DFT results

| formula | space group | theory | bulk modulus [GPa] |
|---|---|---|---|
| Al4AuInY | #123 | SevenNet-l3i5 (machine-learned potential) | 79 |
| F4PTl | #5 | SevenNet-l3i5 (machine-learned potential) | 8 |